Computed values

CrTi2O5 [Cmmm] / r2SCAN+U / net moment 0.0 μB per atom
tetragonal ScMgAg [No. 129], NM calculation / DFT-r2SCAN / energy of formation -0.1 eV per atom